Computed values

Compound & Case & Theory & Remark & Result \\
\hline
In in place of Si at the interface of MoSi2(110) on Si(111) & 1.95×10¹⁴ per cm² & r²SCAN & the contact is strongly strained; an idealized interface; this method failed its lab check & energy for Si-site substitution in the MoSi$_{2}$ interior with respect to the main interfacial site 2.50 eV \\
Sb_Si at the C54-TiSi$_{2}$(010)/Si(001) interface & areal density 1.35 × 10¹⁴ cm⁻² & HSE & the contact is strongly strained; an idealized interface; the same calculation in r2SCAN failed its lab check & relative energy when substituting for Si in the bulk-like region of Si (main interface site = 0) 1.08 eV; energy for Si-site substitution in the third atomic layer of Si with respect to the main interfacial site 0.15 eV; energy at the substitutional site in the second Si atomic layer relative to the main interface site 0.00 eV; energy change on moving the impurity from the main interface site to a substitutional Si site in the second atomic plane of C54-TiSi$_{2}$ 0.10 eV; site energy of the impurity at a bulk Si lattice site in C54-phase TiSi$_{2}$ with respect to the main interface site 0.54 eV \\
substitutional Si on the Ge site at the GeO$_{2}$/Ge(111) interface & areal density 1.79 × 10¹⁴ cm⁻² & HSE & energies inside the oxide are probably several eV too high; an idealized interface; this method failed its lab check & relative energy when substituting for Ge in the bulk-like region of Ge (main interface site = 0) 3.70 eV; substitutional site energy on the Ge site at the interface, relative to the main interface site 0.00 eV; energy for Ge-site substitution in the GeO$_{2}$ interior with respect to the main interfacial site 0.03 eV \\
type-B NiSi$_{2}$(111)/Si(111) interface with N substituted for Si & areal density 1.95 × 10¹⁴ cm⁻² & HSE & another sort of site lies lower; an idealized interface; the same calculation in r2SCAN failed its lab check & relative energy when substituting for Si in the bulk-like region of Si (main interface site = 0) 0.13 eV; energy for Si-site substitution in the third atomic layer of Si with respect to the main interfacial site 0.19 eV; interstitial site energy at the interface, referenced to the main interface site -0.70 eV; energy at the substitutional site in the second Si atomic layer relative to the main interface site 0.00 eV; energy for Si-site substitution in the NiSi$_{2}$ interior with respect to the main interfacial site 0.67 eV \\
Si→Te substitution at the CoSi$_{2}$(001)/Si(001) interface (7-fold coordination model) & areal density 1.69 × 10¹⁴ cm⁻² & HSE & the contact is strongly strained; a lone dopant may differ; an idealized interface; the same calculation in r2SCAN failed its lab check & relative energy when substituting for Si in the bulk-like region of Si (main interface site = 0) 1.41 eV; energy for Si-site substitution in the third atomic layer of Si with respect to the main interfacial site 0.57 eV; energy at the Si site in the second atomic layer of CoSi$_{2}$ relative to the main interface site 0.00 eV; energy for Si-site substitution in the CoSi$_{2}$ interior with respect to the main interfacial site 1.12 eV \\
interfacial germanium impurity on silicon lattice sites, Ti$_{5}$Si$_{3}$(10$\bar{1}$1) on Si(001) & areal density 1.69 × 10¹⁴ cm⁻² & r²SCAN & the contact is strongly strained; an idealized interface; this method failed its lab check & relative energy when substituting for Si in the bulk-like region of Si (main interface site = 0) 0.03 eV; relative energy (Si site in the 7th atomic layer of Si vs. main interface site) 0.03 eV; energy for Si-site substitution in the third atomic layer of Si with respect to the main interfacial site 0.00 eV; energy at the substitutional site in the second Si atomic layer relative to the main interface site 0.03 eV; energy difference ΔE for Si-site substitution in the first Si atomic layer, measured from the main interface site 0.05 eV; energy for Si-site substitution in the Ti$_{5}$Si$_{3}$ interior with respect to the main interfacial site 0.17 eV \\
Bi in place of Si at the interface of Ti5Si3(10-11) on Si(001) & 1.69×10¹⁴ per cm² & r²SCAN & another sort of site lies lower; the contact is strongly strained; a lone dopant may differ; an idealized interface; this method failed its lab check & energy for Ti-site substitution in the Ti$_{5}$Si$_{3}$ interior with respect to the main interfacial site 1.03 eV; energy for Si-site substitution in the Ti$_{5}$Si$_{3}$ interior with respect to the main interfacial site 1.34 eV \\
N in place of Si at the interface of TiSi(010) on Si(110) & 1.59×10¹⁴ per cm² & HSE & another sort of site lies lower; a nearly equal site gives another shift; the contact is strongly strained; an idealized interface; the same calculation in r2SCAN failed its lab check & relative energy when substituting for Si in the bulk-like region of Si (main interface site = 0) 2.45 eV; energy for Si-site substitution in the third atomic layer of Si with respect to the main interfacial site 2.04 eV; energy difference ΔE for Si-site substitution in the first Si atomic layer, measured from the main interface site 0.00 eV; interstitial site energy at the interface, referenced to the main interface site -0.53 eV; energy for Si-site substitution in the TiSi interior with respect to the main interfacial site 1.90 eV \\
interfacial arsenic impurity on silicon lattice sites, TiSi(111) on Si(001) & areal density 1.12 × 10¹⁴ cm⁻² & r²SCAN & an idealized interface; this method failed its lab check & relative energy when substituting for Si in the bulk-like region of Si (main interface site = 0) 0.90 eV; relative energy (Si site in the 7th atomic layer of Si vs. main interface site) 0.81 eV; energy for Si-site substitution in the third atomic layer of Si with respect to the main interfacial site 0.37 eV; energy at the substitutional site in the second Si atomic layer relative to the main interface site 0.19 eV; energy difference ΔE for Si-site substitution in the first Si atomic layer, measured from the main interface site 0.25 eV; total energy with the impurity replacing Si in the first atomic layer of TiSi minus that with it at the main interface site 0.22 eV \\
As replacing Si at the interface between C49-TiSi$_{2}$(131) and Si(111) & areal density 1.3 × 10¹⁴ cm⁻² & r²SCAN & an idealized interface; this method failed its lab check & relative energy when substituting for Si in the bulk-like region of Si (main interface site = 0) 1.20 eV; energy for Si-site substitution in the sixth atomic plane of Si with respect to the main interfacial site 1.02 eV; energy for Si-site substitution in the third atomic layer of Si with respect to the main interfacial site 0.59 eV; energy difference ΔE for Si-site substitution in the first Si atomic layer, measured from the main interface site 0.00 eV; energy difference between the substitutional Si site in the first atomic layer of C49-TiSi$_{2}$ and the main interface site (former minus latter) 0.38 eV; −E$_{seg}$ for a dopant on the Si site in bulk C49-TiSi$_{2}$, with E$_{seg}$ = E(main interface site) − E(bulk) 1.28 eV \\
Al in place of Si at the interface of NiSi(010) on Si(001) & 1.69×10¹⁴ per cm² & r²SCAN & an idealized interface; this method failed its lab check & energy for Si-site substitution in the NiSi interior with respect to the main interfacial site 0.17 eV \\
Ge in place of Si at the interface of TaSi2(10-10) on Si(001) & 1.12×10¹⁴ per cm² & r²SCAN & the contact is strongly strained; an idealized interface; this method failed its lab check & relative energy when substituting for Si in the bulk-like region of Si (main interface site = 0) 0.06 eV; energy for Si-site substitution in the sixth atomic plane of Si with respect to the main interfacial site 0.05 eV; energy for Si-site substitution in the third atomic layer of Si with respect to the main interfacial site 0.04 eV; energy at the substitutional site in the second Si atomic layer relative to the main interface site 0.00 eV; energy difference ΔE for Si-site substitution in the first Si atomic layer, measured from the main interface site 0.04 eV; energy for Si-site substitution in the TaSi$_{2}$ interior with respect to the main interfacial site 0.63 eV \\
Se_Ge or Se_Si at the Ge/Si$_{0.25}$Ge$_{0.75}$(001) heterointerface & areal density 1.59 × 10¹⁴ cm⁻² & r²SCAN & the alloy is an ordered stand-in & energy for Ge-site substitution in the Si$_{0.25}$Ge$_{0.75}$ interior with respect to the main interfacial site 0.06 eV; energy for Si-site substitution in the Si$_{0.25}$Ge$_{0.75}$ interior with respect to the main interfacial site 0.13 eV; substitutional impurity energy on the silicon site in the sixth atomic plane of Si$_{0.25}$Ge$_{0.75}$, referenced to the principal interface site 0.13 eV; energy relative to the main interface site (Ge site, third atomic layer of Si$_{0.25}$Ge$_{0.75}$) 0.01 eV; energy at the Ge site in the second atomic layer of Si$_{0.25}$Ge$_{0.75}$ relative to the main interface site 0.00 eV; total energy with the impurity replacing Ge in the first atomic layer of Si$_{0.25}$Ge$_{0.75}$ minus that with it at the main interface site 0.09 eV \\
S substituting for As or P at the In$_{0.5}$Al$_{0.5}$As/InP(001) interface & areal density 1.43 × 10¹⁴ cm⁻² & r²SCAN & - & energy for P-site substitution in the InP interior with respect to the main interfacial site 0.00 eV; substitutional impurity energy on the phosphorus site in the sixth atomic plane of InP, referenced to the principal interface site 0.00 eV; site energy w.r.t. the main interface site (substituting for P, 4th InP atomic layer) 0.00 eV; energy at the P site in the second atomic layer of InP relative to the main interface site 0.00 eV; total energy with the impurity replacing As in the first atomic layer of In$_{0.5}$Al$_{0.5}$As minus that with it at the main interface site 0.02 eV; energy for As-site substitution in the In$_{0.5}$Al$_{0.5}$As interior with respect to the main interfacial site 0.07 eV \\
Te in place of Si at the interface of C49-TiSi2(010) on Si(001) & 1.69×10¹⁴ per cm² & r²SCAN & the contact is strongly strained; a lone dopant may differ; an idealized interface; this method failed its lab check & relative energy when substituting for Si in the bulk-like region of Si (main interface site = 0) 2.59 eV; energy for Si-site substitution in the sixth atomic plane of Si with respect to the main interfacial site 2.62 eV; energy for Si-site substitution in the third atomic layer of Si with respect to the main interfacial site 1.76 eV; energy difference ΔE for Si-site substitution in the first Si atomic layer, measured from the main interface site 0.94 eV; energy difference between the substitutional Si site in the first atomic layer of C49-TiSi$_{2}$ and the main interface site (former minus latter) 0.00 eV; −E$_{seg}$ for a dopant on the Si site in bulk C49-TiSi$_{2}$, with E$_{seg}$ = E(main interface site) − E(bulk) 3.40 eV \\
Zr in place of Ni at the interface of NiSi0.5Ge0.5(010) on Si0.5Ge0.5(001) & 1.62×10¹⁴ per cm² & r²SCAN & another sort of site lies lower; a lone dopant may differ; an idealized interface; this method failed its lab check & energy for Ge-site substitution in the Si$_{0.5}$Ge$_{0.5}$ interior with respect to the main interfacial site 2.70 eV; energy for Si-site substitution in the Si$_{0.5}$Ge$_{0.5}$ interior with respect to the main interfacial site 2.65 eV; energy at the Ni site in the second atomic layer of NiSi$_{0.5}$Ge$_{0.5}$ relative to the main interface site 0.00 eV; energy relative to the main interface site (Si site, third atomic layer of NiSi$_{0.5}$Ge$_{0.5}$) -0.16 eV; energy relative to the main interface site (Ni site, third atomic layer of NiSi$_{0.5}$Ge$_{0.5}$) 1.02 eV; energy relative to the main interface site (Ge site, third atomic layer of NiSi$_{0.5}$Ge$_{0.5}$) -0.06 eV \\